First-principles data

Calculations on Y3ScSi2 (yttrium scandium silicide) (space group Immm) with r2SCAN yield a site moments (Sc) of 0.22 μB and a site moments (Si) of -0.04 μB.
Calculations on intermetallic Ca3Al11 (space group Immm) with r2SCAN yield a formation energy of -0.2 eV/atom.